| formula | space group | system | functional | result | expt. |
|---|---|---|---|---|---|
| wurtzite magnesium selenide | P6₃mc | - | HSE03 | calculated E_g^dir 3.445 eV | MgSe (zincblende, F-43m): band gap = 4.0 eV |
| InGaSe3 | R32 | - | PET-MAD-S 1.6 (machine-learned potential) | V/N 24 A^3/atom | - |
| ScAlN₂ | C2/m | -1% strain applied along the [001] axis | PBEsol | energy relative to the unstrained structure 1.180 meV/atom; tension-positive uniaxial stress -3.899 GPa | - |
| 2H-carborundum | P6₃mc | - | SevenNet-l3i5 (machine-learned potential) | lowest optical phonon frequency at Γ (imaginary shown as negative) 236.4 cm⁻¹ | - |